Calculated properties

At the DFT-r2SCAN level, hexagonal Zr5Pb3S [P63/mcm] shows a ⟨V_Bader⟩(Zr) of 16.9 Å³, a ⟨V_Bader⟩(Pb) of 30.5 Å³ and a ⟨V_Bader⟩(S) of 20.1 Å³. At the r2SCAN+rVV10 level, monoclinic C5H5N6NaO [P21/c] shows a shear modulus of 9.1 GPa, a Young's modulus (Y) of 23.8 GPa, a negative ratio of transverse to axial strain of 0.31, a calculated density of 1.74 g/cm3, a bulk modulus under hydrostatic loading of 18.1 GPa and a universal anisotropy factor A_U of 5.2. At the DFT-r2SCAN level, cubic Ca3Pd20Si6 [Fm-3m] shows a 450 nm reflectance of 46 %, a 550 nm reflectance of 50 %, a 633 nm reflectance of 59 % and a 650 nm reflectance of 61 %. According to DFT-r2SCAN, LaYPtGa [Amm2] has an unscreened intraband plasma energy of 3.08 eV, a minimum unscreened plasma energy over polarizations of 2.34 eV, a lowest bulk plasmon energy of 12.48 eV, a Q_LSP (−ε′/ε″) at 633 nm of 0.23, a total solar absorptance of an opaque surface of 43 % and a visible transmittance T_vis at a film thickness of 10 nm of 36 %.